First-principles data

[TM] GaRhRuTa (I-4m2, No. 119), (100) surface, d_slab = 10.3 Å: density of states within about 0.2 eV of the Fermi level = 0.676 states/eV per atom
[DFT (LDA)] CrNb (Pm-3m, No. 221), (110) surface, d_slab = 8.7 Å: density of states within about 0.2 eV of the Fermi level = 1.141 states/eV per atom
[rVV10] W3NbS8 (Pm, No. 6), nanosheet, 1-layer: density of states within about 0.2 eV of the Fermi level = 0.316 states/eV per atom
[r2SCAN+D3(BJ)-ATM] Ga4Cu2YCa (Amm2, No. 38): density of states within about 0.2 eV of the Fermi level = 0.257 states/eV per atom